First-principles data

r²SCAN+rVV10 run on a rearranged form of bare β-Si3N4(0001), after replacing 0.7 N per nm² by 3 Cl each, 1.50 nm² cell (remark: a rebuilt layer, which a real surface needn't reach; from a provisional projection) finished: mean Cl-Si ICOHP (added Cl bonded to 1 Si) = -8.03 eV, mean Cl-Si bond order ICOBI (added Cl bonded to 1 Si) = 0.92
r²SCAN+rVV10 run on Si0.5Ge0.5(100)-(2×1), with one H on each dimer atom, after adsorbing 1.6 HCl per nm², 1.23 nm² cell (remark: a rebuilt layer, which a real surface needn't reach; from a provisional projection; one random arrangement of the alloy) finished: mean Cl-Si ICOHP (added Cl bonded to 1 Si) = -6.98 eV, mean Cl-Si bond order ICOBI (added Cl bonded to 1 Si) = 0.88
r²SCAN+rVV10 run on rearranged form of α-cristobalite SiO2(101) with NH2, after replacing 4.9 NH2 per nm² by Cl, 1.63 nm² surface cell (remark: from a provisional projection; the surface is metastable, as it has a lower form) finished: mean Cl-Si ICOHP (added Cl bonded to 1 Si) = -8.34 eV, mean Cl-Si bond order ICOBI (added Cl bonded to 1 Si) = 0.92
r²SCAN+rVV10 run on HCl/Si(100) at a coverage of 6.8 HCl per nm², starting from the clean p(2×2) buckled-dimer surface, 1.18 nm² surface cell (remark: a rebuilt layer, which a real surface needn't reach; from a provisional projection) finished: mean Cl-Si ICOHP (added Cl bonded to 1 Si) = -7.27 eV, mean Cl-Si bond order ICOBI (added Cl bonded to 1 Si) = 0.90